MnAu4 (I4/m, No. 87); DFT-r2SCAN; volume 17.1 Å³/atom
Sr3Pt17Au5 (C2/m, No. 12); DFT-r2SCAN; volume 18.6 Å³/atom
K2RuN2 (I4/mmm, No. 139); DFT-PBE; volume 22.1 Å³/atom
Fr3Ra2SbBr4 (R-3m, No. 166); r2SCAN+rVV10; volume 48.1 Å³/atom